Ni2Zn2Ge, (10-10) film, about 14 Å thick (on the ordered crystal's own axes) | PBEsol | WF 4.5 eV
Au4GaSnSb2 (I4/mmm), (100) surface, 14.0 Å film | HISS | WF 4.6 eV
MoNi8 (I4/mmm), (100) surface, 3.7 Å film | PBEsol | WF 4.8 eV
In₂Ti₃, (10-11) film, about 8 Å thick ({411} on the underlying cubic axes) | r2SCAN (remark: doubtful) | WF 4.2 eV
MoTaTe₄, substitutional bismuth on the tellurium site (Bi_{Te}) (site 2 of 4) in a sheet, 1 in 24 | LDA | WF 5.0 eV
Rh₂Sc₃, (0001) film, about 11 Å thick | r2SCAN | WF 2.8 eV
ThCr2Si2-type BaRu2As2 (I4/mmm), (101) surface, 11.8 Å film | PBEsol | WF 4.3 eV
La₂PPd₆, (0001) film, about 11 Å thick (on the ordered crystal's own axes) | r2SCAN | WF 4.2 eV
CaCuY₂ (P4/mmm, no. 123), (110) face, 12.4 Å film | OFR2 | WF 3.0 eV
AlAu₂Ti (Fm3̄m, no. 225), (110) face, 6.8 Å film | r2SCAN | WF 4.5 eV
RuSc₂Sn, (110) film, about 9 Å thick (on the ordered crystal's own axes), with Rh for the outermost Ru | r2SCAN-L | WF 3.8 eV
GeS₂Sc₃ (Immm, no. 71), (001) face, 5.6 Å film | HSE06 | WF 2.6 eV
Sc6TaO12 (R-3), (10-11) surface, 11.8 Å film | HSE06 | WF 7.2 eV
Zr2Zn3 (Cmcm), (001) surface, 4.2 Å film | r2SCAN+SOC | WF 3.9 eV
Hf₂MnRh, (110) film, about 9 Å thick, with Fe for the outermost Mn | r2SCAN (remark: doubtful) | WF 4.3 eV
IrRhZn4Si2 (P-6m2), (11-20) surface, 4.0 Å film | r2SCAN+SOC | WF 4.7 eV